Ti4CuN2 (Cmcm)
functional: DFT-r2SCAN
abs. cross section per particle volume (small sphere in water, 400–700 nm): 16 μm²/μm³
abs. cross section per particle volume (small sphere in water, 700–1350 nm): 5.0 μm²/μm³

PtAu8Zn2 (C2/m, monoclinic)
functional: DFT-r2SCAN
interband ε2 at 3 eV: 8.7
interband ε2 at 5 eV: 5.3

PtBr2 (R-3m, rhombohedral)
functional: r²SCAN+rVV10
theoretical SOC-corrected minimum direct gap: 1.44 eV

o-YMnO3
functional: r²SCAN+U shifted to the HSE06 gap
na(589 nm): 2.38
refractive index for 589 nm light polarised parallel to the b-axis: 2.27
refractive index at 589 nm for light polarized along c: 2.49
lab value: YMnO3 (hexagonal, P63cm): refractive index 4 (far infrared, 15 to 50 cm-1, far-infrared transmission)